First-principles data

AgCuHgI4 (P222), +2.4% biaxial strain in the (100) plane; GGA-PBE; distance from Cu to its farthest first-shell neighbor: 2.638 Å; strain perpendicular to the (100) plane: -2.877 %
CuCoNb (Imma, #74), ε_biax = +1.6% in the (001) plane; GGA-PBEsol; distance from Cu to its farthest first-shell neighbor: 2.384 Å; strain perpendicular to the (001) plane: -1.659 %